Simulation summary

anatase cell of 8 TiO2 units in which scandium replaces 2 of the titanium atoms and 1 oxygen atom is missing, lowest arrangement found, stress-free, space group P1, the ideal anatase cell's axes a ≤ b, single domain at 0 K and fixed strain / r²SCAN+rVV10 with PBEsol's Born charges and ε∞ (remark: this method missed its lab check; the anatase cell is probably only metastable; the anatase cell is partly reconstructed) / smallest principal value of the zero-frequency dielectric tensor: 17.7 / middle eigenvalue of the static dielectric tensor: 21.0 / largest principal static dielectric constant: 27.9
amorphous Si3N4 with 4.3 NH2 and 4.3 NH per nm², MoCl5 adsorbed on a full inhibitor layer of acetylacetone (enol) (bound by Hacac + NH2* → C5H7O2* + NH3; 3.4 per nm²), less one molecule per cell,, 1.16 nm² cell / transition-state theory on HSE06-D3(BJ)//r²SCAN+rVV10 (remark: not checked against measurements; one patch of a glass that a learned potential made; the slab has a lower form; with estimated vibrations) / Arrhenius desorption activation energy of the intact molecule at 400 °C: 1.37 eV / log10[k_des,mol (s⁻¹)] at 250 °C: 5.9 / log10[k_des,mol (s⁻¹)] at 400 °C: 8.8 / log10[k_des,mol (s⁻¹)] at 550 °C: 10.7
gas-phase dissociation P(OMe)2 → P(OMe) + OCH3 / r²SCAN-D4//ωB97X-D3(BJ) (remark: not checked against measurements) / energy required to break the bond at T = 0 K: 3.38 eV
polar orthorhombic (Pca21) ZrO2 with Ge on 6.25% of the cation sites, (111) film at +1% biaxial strain, one quasi-random Zr30Ge2O64 cell / r²SCAN+rVV10 (remark: not checked against measurements) / εr^S (static, mean): 27.9 / out-of-plane static dielectric constant at fixed strain: 28.7 / average high-frequency dielectric constant ε∞: 4.99 / clamped static relative permittivity along a (long axis): 20.6 / κ along b (static, fixed strain): 30.6 / static dielectric constant parallel to the polarization axis c at constant strain: 32.5